First-principles data

Y2Cu2In (space group P4/mbm), (110) surface, ending in half a plane of Y over 2 In / r²SCAN / work function: 3.86 eV
CoN (space group F-43m), (111) surface, ending in N over Co / r²SCAN / work function: 5.78 eV
UPtGe (space group Imm2), (011) surface, ending in Pt over U / r²SCAN / work function: 3.67 eV
(100) Al₄Pt₁₃Y₆ surface (space group Im-3m, cubic), 4 Pt termination above Y / r²SCAN / work function: 4.21 eV
(011) Rh₂VZn surface (space group Pmmm, orthorhombic), VZn termination above 2 Rh / r²SCAN / work function: 4.56 eV
Y2Pt3CuSi4 (space group P-4m2), (001) surface, ending in Pt over 2 Si / r²SCAN / work function: 4.85 eV
(111) Ba₂O₆ReYb surface (space group Fm-3m, cubic), BaO₃ termination above Re / r²SCAN / work function: 2.34 eV
(101) Hf₂PdSb₃ surface (space group P-4m2, tetragonal), half a plane of Sb termination above Sb and Hf / r²SCAN / work function: 4.72 eV
(0001) CGaV₂ surface (space group P6₃/mmc, hexagonal), V termination above C / r²SCAN / work function: 4.75 eV
(010) Al₂Ca₃Cu₄ surface (space group C2/m, monoclinic), Al2Ca3Cu4 termination above Al2Ca3Cu4 / r²SCAN / work function: 3.45 eV
(100) BiNb₃ surface (space group Pm-3n, cubic), Nb₂Bi termination above Nb / r²SCAN / work function: 3.92 eV
PaP2 (space group P4/nmm), (100) surface, ending in half a plane of PaP2 over PaP2 / r²SCAN / work function: 4.73 eV
AgMn4O8 (space group I4/m), (110) surface, ending in Ag over O / r²SCAN / work function: 4.65 eV
(10-11) GaInN₂Ti₄ surface (space group P-6m2, hexagonal), N termination above Ga / r²SCAN / work function: 4.27 eV
(001) CoInMn₂ surface (space group Imm2, orthorhombic), Mn termination above Co / r²SCAN / work function: 4.08 eV
(101) Al₃CuPr surface (space group I4mm, tetragonal), half a plane of Pr termination above Al and Cu / r²SCAN / work function: 3.25 eV